DFT results

crystal & case & theory & remark & result \\
\hline
amorphous mixed oxide of indium, gallium and zinc in the atomic proportions 3:2:1 & Zn atom (with a share of the trapped electrons; neighbours O at 1.96, 2.06 and 2.16 Å; nearest metal Ga at 2.33 Å; 1.83 Å from the defect) at an O vacancy holding one H (charge -1; as H on metal; the missing O was bonded to 1 In, 1 Ga and 2 Zn; nearest metals Ga at 1.8 Å, Zn at 1.8 Å, In at 2.4 Å, Zn at 2.4 Å and Ga at 2.6 Å) & LAK on r²SCAN geometries & such values missed their lab check; a learned potential made the glass; it may ionize in a larger cell; metals trap two of the electrons, and in HSE06 such forms are almost never as stable as charge +1; the sign means little, as η is near 1 & quadrupole coupling C_Q of ⁶⁷Zn -27.2 MHz; field-gradient asymmetry η 0.94 \\
amorphous In-Zn-O with In:Zn = 1:5 & Zn atom (bonded to 4 O; 3.92 Å from the defect) at interstitial H (charge -1; as H on metal; nearest metals In at 1.8 Å, Zn at 2.7 Å, In at 2.8 Å, Zn at 2.9 Å and Zn at 2.9 Å) & HSE06 on r²SCAN geometries & such values missed their lab check; a learned potential made the glass; usually not the lowest form at this charge; includes a lasting rearrangement of the glass & quadrupole coupling C_Q of ⁶⁷Zn -20.9 MHz \\
amorphous Ga-Zn-O with Ga:Zn = 1:5 & Zn atom (bonded to 4 O; 3.85 Å from the defect) at an O vacancy (charge 0; the missing O was bonded to 1 Ga and 2 Zn; nearest metals Ga at 1.5 Å, Zn at 1.5 Å, Zn at 1.8 Å, Ga at 3.1 Å and Zn at 3.2 Å) & LAK on r²SCAN geometries & such values missed their lab check; a learned potential made the glass & quadrupole coupling C_Q of ⁶⁷Zn 24.5 MHz \\
glassy InGaZnO4 & Zn atom (bonded to 4 O; 3.68 Å from the defect) at interstitial H (charge -1; as a hydroxyl; nearest metals Ga at 2.6 Å, Ga at 2.7 Å, In at 2.9 Å, Ga at 3.0 Å and Ga at 3.4 Å) & HSE06 on r²SCAN geometries & such values missed their lab check; a learned potential made the glass; metals trap two of the electrons, and in HSE06 such forms are almost never as stable as charge +1; includes a lasting rearrangement of the glass & quadrupole coupling C_Q of ⁶⁷Zn -11.1 MHz \\
amorphous mixed oxide of indium, gallium and zinc in the atomic proportions 1:3:6 & Zn atom (bonded to 4 O; 3.70 Å from the defect) at an O vacancy (charge +2; the missing O was bonded to 2 Ga and 2 Zn; nearest metals Zn at 2.1 Å, Ga at 2.5 Å, Zn at 2.5 Å, Ga at 3.3 Å and Ga at 3.3 Å) & HSE06 on r²SCAN geometries & such values missed their lab check; a learned potential made the glass; includes a lasting rearrangement of the glass & quadrupole coupling C_Q of ⁶⁷Zn 14.5 MHz \\
amorphous mixed oxide of indium, gallium and zinc in the atomic proportions 1:1:2 & Zn atom (bonded to 4 O; 3.44 Å from the defect) at an O vacancy (charge 0; the missing O was bonded to 2 Ga and 1 Zn; nearest metals Zn at 1.5 Å, Ga at 1.8 Å, Ga at 2.1 Å, Zn at 3.1 Å and Zn at 3.3 Å) & r2SCAN meta-GGA & such values missed their lab check; a learned potential made the glass; includes a lasting rearrangement of the glass & quadrupole coupling C_Q of ⁶⁷Zn -11.3 MHz; field-gradient asymmetry η 0.71 \\
amorphous Ga-Zn oxide (Ga:Zn = 2:1) & Zn atom (bonded to 4 O at 1.94 to 2.10 Å), defect-free, quenched sample 5 & HSE06 on r²SCAN geometries & such values missed their lab check; a learned potential made the glass & quadrupole coupling C_Q of ⁶⁷Zn 34.3 MHz \\
amorphous In-Zn-O with In:Zn = 1:2 & Zn atom (bonded to 3 O and 1 H; to 4 O without the defect; 1.72 Å from the defect) at an O vacancy holding one H (charge +1; as H on metal; the missing O was bonded to 1 In and 3 Zn; nearest metals Zn at 1.9 Å, Zn at 1.9 Å, In at 2.4 Å, Zn at 2.8 Å and In at 3.0 Å) & HSE06 on r²SCAN geometries & such values missed their lab check; a learned potential made the glass; includes a lasting rearrangement of the glass & quadrupole coupling C_Q of ⁶⁷Zn 17.5 MHz \\
amorphous Ga-Zn-O with Ga:Zn = 1:2 & Zn atom (bonded to 3 O; to 4 O without the defect; 2.59 Å from the defect) at an O vacancy holding one H (charge +1; as H on metal; the missing O was bonded to 1 Ga and 3 Zn; nearest metals Ga at 1.7 Å, Zn at 2.2 Å, Zn at 2.3 Å, Zn at 2.6 Å and Zn at 3.4 Å) & LAK on r²SCAN geometries & such values missed their lab check; a learned potential made the glass & quadrupole coupling C_Q of ⁶⁷Zn 49.9 MHz \\
amorphous Ga-Zn-O with Ga:Zn = 1:1 & Zn atom (bonded to 4 O; 3.83 Å from the defect) at an O vacancy (charge 0; the missing O was bonded to 1 Ga and 3 Zn; nearest metals Zn at 1.4 Å, Zn at 1.8 Å, Zn at 2.1 Å, Ga at 2.2 Å and Ga at 3.5 Å) & HSE06 on r²SCAN geometries & such values missed their lab check; a learned potential made the glass & quadrupole coupling C_Q of ⁶⁷Zn -25.4 MHz \\
amorphous mixed oxide of indium, gallium and zinc in the atomic proportions 1:1:4 & Zn atom (bonded to 3 O and 1 H; to 4 O without the defect; 1.66 Å from the defect) at an O vacancy holding one H (charge +1; as H on metal; the missing O was bonded to 1 In and 2 Zn; nearest metals Zn at 1.7 Å, Zn at 1.7 Å, Zn at 2.8 Å, In at 3.0 Å and In at 3.3 Å) & r2SCAN meta-GGA & such values missed their lab check; a learned potential made the glass; includes a lasting rearrangement of the glass; the sign means little, as η is near 1 & quadrupole coupling C_Q of ⁶⁷Zn -11.7 MHz; field-gradient asymmetry η 0.92 \\
amorphous In-Zn-O with In:Zn = 1:3 & Zn atom (bonded to 4 O; 3.81 Å from the defect) at an O vacancy (charge +2; the missing O was bonded to 1 In and 3 Zn; nearest metals Zn at 2.4 Å, In at 2.4 Å, Zn at 2.5 Å, Zn at 2.7 Å and Zn at 2.9 Å) & r2SCAN meta-GGA & such values missed their lab check; a learned potential made the glass; the sign means little, as η is near 1 & quadrupole coupling C_Q of ⁶⁷Zn -15.2 MHz; field-gradient asymmetry η 0.97 \\
amorphous mixed oxide of indium, gallium and zinc in the atomic proportions 2:3:1 & Zn atom (bonded to 4 O; 3.67 Å from the defect) at an O vacancy holding two H (charge 0; as two H on metals; the missing O was bonded to 1 In and 2 Ga; nearest metals In at 1.9 Å, Ga at 2.0 Å, Ga at 2.5 Å, Ga at 3.2 Å and Ga at 3.6 Å) & r2SCAN meta-GGA & such values missed their lab check; a learned potential made the glass; includes a lasting rearrangement of the glass & quadrupole coupling C_Q of ⁶⁷Zn 20.1 MHz; field-gradient asymmetry η 0.09 \\
amorphous In-Ga-Zn oxide (In:Ga:Zn = 2:1:2) & Zn atom (bonded to 5 O at 1.93 to 2.14 Å), defect-free, quenched sample 5 & r2SCAN meta-GGA & such values missed their lab check; a learned potential made the glass & quadrupole coupling C_Q of ⁶⁷Zn -11.8 MHz; field-gradient asymmetry η 0.80 \\
amorphous mixed oxide of indium, gallium and zinc in the atomic proportions 2:1:3 & Zn atom (bonded to 4 O at 1.93 to 1.99 Å), defect-free, quenched sample 5 & r2SCAN meta-GGA & such values missed their lab check; a learned potential made the glass & quadrupole coupling C_Q of ⁶⁷Zn -8.1 MHz; field-gradient asymmetry η 0.48 \\
amorphous In-Zn-O with In:Zn = 1:1 & Zn atom (bonded to 4 O; 3.46 Å from the defect) at interstitial H (charge -1; as H on metal; nearest metals Zn at 1.7 Å, Zn at 1.7 Å, Zn at 2.1 Å, In at 3.4 Å and Zn at 3.5 Å) & r2SCAN meta-GGA & such values missed their lab check; a learned potential made the glass; usually not the lowest form at this charge; includes a lasting rearrangement of the glass & quadrupole coupling C_Q of ⁶⁷Zn 26.4 MHz; field-gradient asymmetry η 0.29 \\